Crystal  Space group  Case  Functional  Remark  Result
tetragonal Rh-Ni compound RhNi$_4$(110) surface  I4/m  4.0 Å thick film  PBEsol  -  near-Fermi-level density of states (DOS, window half-width ≈ 0.2 eV) 2.070 states/eV per atom; spin polarization ratio near the Fermi energy -62.55 %; maximum local spin moment 0.859 Bohr magnetons
tantalum gallium carbide Ta$_4$Ga$_2$C  -  slab model of the (100) surface, ~7 Å thick, indexed on the ordered crystal's axes  LDA  -  near-Fermi-level density of states (DOS, window half-width ≈ 0.2 eV) 0.685 states/eV per atom
orthorhombic silver zinc fluoride Ag$_2$ZnF$_5$(010) surface  Cmcm  10.8 Å thick film  HISS  -  near-Fermi-level density of states (DOS, window half-width ≈ 0.2 eV) 0.337 states/eV per atom
tetragonal Sc-Hf-Rh-Zn compound ScHfRhZn(110) surface  P4mm  6.9 Å thick film  HSE06  -  near-Fermi-level density of states (DOS, window half-width ≈ 0.2 eV) 0.666 states/eV per atom
SrIrPdGa2  P4/nmm  (100) surface, 8.7 Å film  LDA  doubtful  near-Fermi-level density of states (DOS, window half-width ≈ 0.2 eV) 0.461 states/eV per atom
Mn3Cu4Ge2  P-62m  (10-10) surface, 6.0 Å film  r²SCAN+rVV10  -  near-Fermi-level density of states (DOS, window half-width ≈ 0.2 eV) 0.455 states/eV per atom; spin polarization ratio near the Fermi energy -22.93 %; maximum local spin moment 4.058 Bohr magnetons
orthorhombic Pt-Ni-Ga compound Pt$_4$NiGa  Cmmm  -  PBEsol+SOC  -  near-Fermi-level density of states (DOS, window half-width ≈ 0.2 eV) 0.962 states/eV per atom; maximum local spin moment 0.224 Bohr magnetons; largest absolute orbital contribution to an atom's magnetic moment 0.011 Bohr magnetons
cubic Zr-Co-Al compound ZrCo$_2$Al(110) surface  Fm$\bar{3}$m  6.4 Å thick film  LDA  doubtful  near-Fermi-level density of states (DOS, window half-width ≈ 0.2 eV) 0.719 states/eV per atom
rhombohedral platinum telluride Pt$_3$Te$_8$(0001) surface  R$\bar{3}$  7.2 Å thick film  HISS  -  near-Fermi-level density of states (DOS, window half-width ≈ 0.2 eV) 0.284 states/eV per atom
orthorhombic AuInLa$_3$Mg$_2$Pt$_2$(010) surface  Amm2  6.6 Å thick film  PBEsol  -  near-Fermi-level density of states (DOS, window half-width ≈ 0.2 eV) 0.773 states/eV per atom
SmRu2Ge2  I4/mmm  (100) surface, 4.2 Å film  v2-sregTM  -  near-Fermi-level density of states (DOS, window half-width ≈ 0.2 eV) 1.526 states/eV per atom; spin polarization ratio near the Fermi energy 59.09 %; maximum local spin moment 5.281 Bohr magnetons
tetragonal Pt-Au compound PtAu$_4$(101) surface  I4/m  10.3 Å thick film  PBEsol  -  near-Fermi-level density of states (DOS, window half-width ≈ 0.2 eV) 0.347 states/eV per atom
tetragonal Y-Ru-Cu compound Y$_4$RuCu$_3$(110) surface  P4/mmm  4.8 Å thick film  LDA  -  near-Fermi-level density of states (DOS, window half-width ≈ 0.2 eV) 0.817 states/eV per atom
hexagonal Sc-Pt-Sn compound Sc$_3$Pt$_2$Sn$_3$(10$\bar{1}$0) surface  P$\bar{6}$2m  19.3 Å thick film  HSE06  -  near-Fermi-level density of states (DOS, window half-width ≈ 0.2 eV) 0.379 states/eV per atom
Zr2Co3Al  P63/mmc  (10-10) surface, 8.7 Å film  r2SCAN  -  near-Fermi-level density of states (DOS, window half-width ≈ 0.2 eV) 1.008 states/eV per atom
monoclinic Au-Ag-Sn compound Au$_3$Ag$_4$Sn$_2$  C2/m  -  r²SCAN+SOC  -  near-Fermi-level density of states (DOS, window half-width ≈ 0.2 eV) 0.321 states/eV per atom
tetragonal Ba-Ca-Mg compound Ba$_6$CaMg(100) surface  I4/mmm  15.9 Å thick film  PBEsol  -  near-Fermi-level density of states (DOS, window half-width ≈ 0.2 eV) 1.617 states/eV per atom
monoclinic Pd-Au-Sn compound PdAu$_2$Sn$_4$(110) surface  C2/m  7.8 Å thick film  HSE06  -  near-Fermi-level density of states (DOS, window half-width ≈ 0.2 eV) 0.362 states/eV per atom
tetragonal W-Ni compound WNi$_8$(001) surface  I4/mmm  5.3 Å thick film  PBEsol  -  near-Fermi-level density of states (DOS, window half-width ≈ 0.2 eV) 1.556 states/eV per atom
tetragonal Zr-Sn compound Zr$_8$Sn  I4/mmm  -  r2SCAN  -  near-Fermi-level density of states (DOS, window half-width ≈ 0.2 eV) 0.972 states/eV per atom
orthorhombic V-Sn compound V$_5$Sn(100) surface  Cmmm  8.7 Å thick film  LDA  -  near-Fermi-level density of states (DOS, window half-width ≈ 0.2 eV) 1.160 states/eV per atom
Mg-Y-Pd-Au compound MgYPdAu  -  slab model of the (110) surface, roughly 12 angstroms thick  WC  -  near-Fermi-level density of states (DOS, window half-width ≈ 0.2 eV) 0.603 states/eV per atom
MgSc2Co  P4/mmm  (110) surface, 8.8 Å film  LDA  -  near-Fermi-level density of states (DOS, window half-width ≈ 0.2 eV) 0.871 states/eV per atom; maximum local spin moment 0.000 Bohr magnetons
Sr-Ca-Rh-Ga compound SrCaRhGa  -  slab model of the (11$\bar{2}$0) surface, approximately 11 Å thick, indexed in the ordered unit cell, with Sn on the outermost Ga sites  BEEF-vdW  -  near-Fermi-level density of states (DOS, window half-width ≈ 0.2 eV) 0.884 states/eV per atom
tetragonal Ti-Pt compound Ti$_2$Pt(100) surface  I4/mmm  7.8 Å thick film  r2SCAN  -  near-Fermi-level density of states (DOS, window half-width ≈ 0.2 eV) 1.025 states/eV per atom
trigonal hafnium cobalt nickel silicide Hf$_3$Co$_2$NiSi$_3$  P3m1  -  r2SCAN  -  near-Fermi-level density of states (DOS, window half-width ≈ 0.2 eV) 0.249 states/eV per atom
orthorhombic Hf-Rh-Co compound Hf$_3$RhCo$_2$(100) surface  Cmmm  9.0 Å thick film  PBEsol  -  near-Fermi-level density of states (DOS, window half-width ≈ 0.2 eV) 0.699 states/eV per atom
TaMo2S3Se3  Cm  sheet, 2 layers  HSE06+D3(BJ)  -  near-Fermi-level density of states (DOS, window half-width ≈ 0.2 eV) 0.240 states/eV per atom
tetragonal Ca-Zr-Pd compound Ca$_3$ZrPd$_4$(110) surface  P4/mmm  9.6 Å thick film  HISS  doubtful  near-Fermi-level density of states (DOS, window half-width ≈ 0.2 eV) 0.445 states/eV per atom
orthorhombic ordered SnSi$_{1.5}$Ge$_{0.5}$C$_2$(010) surface  Imm2  3.4 Å thick film  r²SCAN+SOC  doubtful  near-Fermi-level density of states (DOS, window half-width ≈ 0.2 eV) 0.182 states/eV per atom
orthorhombic Ca-Mg-Ag compound CaMg$_5$Ag$_2$(100) surface  Immm  9.0 Å thick film  r2SCAN  -  near-Fermi-level density of states (DOS, window half-width ≈ 0.2 eV) 0.605 states/eV per atom
tetragonal As$_2$Ba$_2$Mn$_3$O$_2$(100) surface  I4/mmm  7.8 Å thick film  TM  not the ground state  near-Fermi-level density of states (DOS, window half-width ≈ 0.2 eV) 0.522 states/eV per atom; spin polarization ratio near the Fermi energy -21.20 %; maximum local spin moment 4.136 Bohr magnetons